Crystal & System & Method & Cu-O distance (bond that the reaction breaks) [Å] & Cu-O Mayer bond order (bond that the reaction breaks) & B-Cl distance (bond that the reaction breaks) [Å] & B-Cl Mayer bond order (bond that the reaction breaks) & Cu-Cl distance (bond that the reaction forms) [Å] & Cu-Cl Mayer bond order (bond that the reaction forms) \\
\hline
reactant complex of the gas-phase ligand exchange Cu(dmap)2 + BCl3 → Cu(dmap)Cl + BCl2OCH(CH2N(CH3)2)(CH3) & doublet; dmap: 1-dimethylamino-2-propoxide & ωB97X-D3(BJ) & 2.05 & 0.76 & 1.90 & 0.97 & 2.70 & 0.24 \\